Computed values

According to PBE0-D3(BJ)//ωB97X-D3(BJ), gaseous RuCpCl⁻ (doublet, anion of: chloro(cyclopentadienyl)ruthenium) (remark: a ground state's spin is unsure) has an electronic spin-state splitting E_quartet − E_doublet of 0.16 eV.
According to ωB97M-V//ωB97X-D3(BJ), gaseous Co(CO) (name: carbonylcobalt) (remark: spin-contaminated) has an electronic spin-state splitting E_quartet − E_doublet of 0.33 eV.